- Sc2HfRu3 [P4/mmm], (101) surface, 12.1 Å film: HSE06 hybrid DFT (remark: doubtful: it includes the strain energy of another functional's geometry) surface energy γ 2.47 J/m2
- GaZn2PN4 (1 0 0) surface [I-4], 6.7 Å film: HSEsol (remark: doubtful: it includes the strain energy of another functional's geometry) surface energy γ 3.21 J/m2
- PdLiRbF6 (11-20) surface [P312], 7.9 Å film: HSE06 hybrid DFT surface energy γ 0.86 J/m2
- NiHfGe (1 1 0) surface [F-43m], 12.3 Å film: HSE03 (remark: doubtful: it includes the strain energy of another functional's geometry) surface energy γ 2.36 J/m2
- Pd4RuSc5 (1 1 0) surface [P4/mmm], 9.1 Å film: vdW-DF-C09 (remark: doubtful: it includes the strain energy of another functional's geometry) surface energy γ 1.79 J/m2
- Al2Cu3NiHf2 (11-20) surface [P3m1], 8.3 Å film: HSE06 hybrid DFT (remark: doubtful: it includes the strain energy of another functional's geometry) surface energy γ 2.09 J/m2
- LiPoO2Br (0 0 1) surface [P21/m], 14.3 Å film: HSE06 hybrid DFT surface energy γ 0.78 J/m2
- ZnZr4Hf (1 1 0) surface [P4/mmm], 8.9 Å film: r2SCAN meta-GGA surface energy γ 1.64 J/m2
- HoSF [P4/nmm], (100) surface, 7.5 Å film: DFT (PBEsol) surface energy γ 0.79 J/m2
- AlTi4C2S (11-20) surface [P-6m2], 4.7 Å film: GAM (remark: doubtful: it includes the strain energy of another functional's geometry) surface energy γ 2.32 J/m2
- CuKFCl2 (1 0 0) surface [I4/mcm], 10.5 Å film: DFT-LDA (remark: doubtful: it includes the strain energy of another functional's geometry) surface energy γ 0.41 J/m2
- Ti6CSb2 [Fm-3m], (111) surface, 14.3 Å film: PET-MAD-S 1.6 (machine-learned potential) surface energy γ 1.35 J/m2